Compound & System & Method & Remark & Result \\
\hline
a-Ga-Zn-O (cation ratio Ga:Zn = 1:1) & O atom (bonded to 2 Ga and 2 Zn at 1.85 to 2.11 Å), defect-free, melt-quenched sample 2 & r2SCAN with semicore states & such values missed their lab check; a learned potential made the glass & oxygen-17 quadrupolar coupling C_Q 1.88 MHz \\
non-crystalline In–Ga–Zn oxide with [In]:[Ga]:[Zn] = 3:1:1 & O atom (bonded to 2 In and 1 Zn at 1.96 to 2.23 Å), defect-free, melt-quenched sample 3 & HSE06 on r2SCAN geometries & such values missed their lab check; a learned potential made the glass; the sign means little, as η is near 1 & oxygen-17 quadrupolar coupling C_Q -5.32 MHz \\
amorphous InGaZnO4 of low density (5.24 g/cm³) & O atom (bonded to 1 In and 2 Ga at 1.85 to 2.20 Å), defect-free, quenched sample 1 & DFT-r2SCAN & such values missed their lab check; a learned potential made the glass & oxygen-17 quadrupolar coupling C_Q 5.49 MHz; quadrupolar asymmetry parameter η$_{Q}$ 0.40 \\
non-crystalline In–Ga–Zn oxide with [In]:[Ga]:[Zn] = 5:1:3 & O atom (of a hydroxyl; neighbours In at 2.21 Å (which has 6 O), In at 2.33 Å (6 O), In at 2.44 Å (5 O); H at 1.005 Å; 1.01 Å from the defect) at interstitial H (charge +1; as a hydroxyl; nearest metals In at 2.5 Å, In at 2.6 Å, In at 2.7 Å, In at 2.7 Å and In at 3.0 Å) & HSE06 on r2SCAN geometries & such values missed their lab check; a learned potential made the glass & oxygen-17 quadrupolar coupling C_Q -3.71 MHz; quadrupolar asymmetry parameter η$_{Q}$ 0.47 \\